Calculated properties

According to r2SCAN, tetragonal Pt6VNb (#123) has a μ0M of 0.20 T and a spin polarization at the Fermi level of 64 %.
According to r2SCAN, Ce3Ni6Si2 (Im-3m) has a μ0M of 0.21 T and a spin polarization at the Fermi level of 91 %.
According to r2SCAN, hexagonal PtSc6Te2 (#189) has a μ0M of 0.033 T and a spin polarization at the Fermi level of -16 %.
According to r²SCAN+U, RbLiUBr5 (C2/c) has a μ0M of 0.12 T.
At the r²SCAN+U level, monoclinic NiCuAg2O4 (#10) shows a μ0M of 0.12 T and a spin polarization at the Fermi level of -72 %.
According to r²SCAN+U, tetragonal URb2I2Cl4 (#139) has a μ0M of 0.068 T.
At the r2SCAN level, orthorhombic MnLa2Ge3 (#25) shows a μ0M of 0.29 T and a spin polarization at the Fermi level of 5 %.
According to r2SCAN, rhombohedral Pd3Ni3Se8 (#166) has a μ0M of 0.019 T and a spin polarization at the Fermi level of 23 %.